Calculated properties

Within r2SCAN+rVV10, the 193Ir Mössbauer spectrum of Sr6NiIr [C2/m] is found to have a Mössbauer quadrupole splitting of iridium of 0.13 mm/s, a zz component of the Ir electric-field-gradient tensor in its principal axis system of 0.85 ×10²¹ V/m² and a quadrupole asymmetry parameter for iridium of 0.02.

Within DFT-r2SCAN, nickel copper oxide (Ni₃CuO) [Pm3̄m, cubic] is found to have a modulus of elasticity in tension of 171 GPa and an A^U of 0.57.

Within r2SCAN+SOC, barium bismuth oxide (Ba₃Bi₂O₆) [I4/mmm, tetragonal] (remark: The undoped crystal's own electrons and holes change the coefficient by 10 μV/K or more up to 10¹⁸ per cm³ at 600 K and up to 10¹⁹ at 900 K, and the second set's often at heavier doping and lower temperature too. Those values hang on the gap, and on giving electrons and holes the same relaxation time. r2SCAN usually makes a gap too narrow. HSE06 gives these bands a gap of 1.00 eV) is found to have a number density of carriers of each sign without doping at 300 K of 1.3e+14 per cm³.

the La-Fe-Al compound LaFeAl₃ [Pm3̄m, cubic] was studied in r2SCAN+SOC, where its m_L(Fe) with spins along the c direction equals 0.027 μ_B and its orbital moment μ_L of Fe for spins parallel to the a axis equals 0.027 μ_B.